Simulation summary

the reaction Ir(MeCp)(chd)* → Ir(chd)* + (MeCp)* on Ir(111) precovered with 5.0 O per nm² (1.61 nm² cell, chd: 1,3-cyclohexadiene) was studied in harmonic transition-state theory on r2SCAN+rVV10//rev-vdW-DF2 (remark: the same calculation in rev-vdW-DF2 missed its lab check on clean surfaces' barriers; the barrier may be too high, as the path starts above the reactants' lowest state; any barrier to entering the layer is left out; DFT didn't follow the whole path; may be too fast, as any rise to the separated fragments isn't counted), where its log10 of the reactive sticking probability at 300 °C, assuming no blocking by the layer equals 0.0. Mo(N(CH<sub>3</sub>)<sub>2</sub>)4* → Mo(CH<sub>3</sub>NCH<sub>2</sub>)(N(CH<sub>3</sub>)<sub>2</sub>)3* + H* on O-precovered Mo(110) (11.4 O/nm²) (1.75 nm² cell) was studied in harmonic transition-state theory on rev-vdW-DF2 (remark: this method missed its lab check on clean surfaces' barriers; the layer has a lower arrangement that the search missed; any barrier to entering the layer is left out; may be too fast, as any rise to the separated fragments isn't counted), where its log10 of the reactive sticking probability at 300 °C, assuming no blocking by the layer equals 0.0. N<sub>2</sub>H<sub>4</sub>* → 2 NH<sub>2</sub>* on NH-precovered Rh(111) (7.9 NH/nm²) (1.01 nm² cell) was studied in harmonic transition-state theory on optB88-vdW//rev-vdW-DF2 (remark: the same calculation in rev-vdW-DF2 missed its lab check on clean surfaces' barriers; the barrier may be too high, as the path starts above the reactants' lowest state; the layer rearranges into a higher form than its reference, and a lower one may exist; any barrier to entering the layer is left out), where its log10 of the reactive sticking probability at 300 °C, assuming no blocking by the layer equals -6.5. the reaction Ru(PhEt)(chd)* → Ru(cyclo[CH2CHCHCHCHCH])(PhEt)* + H* on Ru(0001) precovered with 0.6 PhEt per nm² (1.59 nm² cell, PhEt: ethylbenzene, chd: 1,3-cyclohexadiene) was studied in harmonic transition-state theory on RPBE//rev-vdW-DF2 (remark: any barrier to entering the layer is left out; may be too fast, as any rise to the separated fragments isn't counted), where its log10 of the reactive sticking probability at 300 °C, assuming no blocking by the layer equals -15.7. O loss from MoOCl<sub>4</sub>* to give MoCl<sub>4</sub>* and O* on the Si-terminated (112) facet of tetragonal-phase MoSi<sub>2</sub> already covered by 12.1 O adatoms per nm² (1.24 nm² cell) was studied in harmonic transition-state theory on optB88-vdW//rev-vdW-DF2 (remark: the same calculation in rev-vdW-DF2 missed its lab check on clean surfaces' barriers; the layer has a lower arrangement that the search missed; the barrier may be too high, as the path starts above the reactants' lowest state; the surface itself rearranges; may include a further rebuilding of the surface; may be too fast, as any rise to the separated fragments isn't counted), where its log10 of the reactive sticking probability at 300 °C, assuming no blocking by the layer equals -8.7. Within harmonic transition-state theory on RPBE//rev-vdW-DF2, the reaction AlH3(N(CH3)3)* → AlH3* + N(CH3)3* on Al-terminated θ-CuAl2(001) precovered with 2.2 acac per nm² (1.83 nm² cell, acac: acetylacetonate) (remark: the layer has a lower arrangement that the search missed; the surface itself rearranges; the layer rearranges into a higher form than its reference, and a lower one may exist; only an estimate, as no saddle converged; may be too fast, as any rise to the separated fragments isn't counted) is found to have a log10 of the reactive sticking probability at 300 °C, assuming no blocking by the layer of -12.4.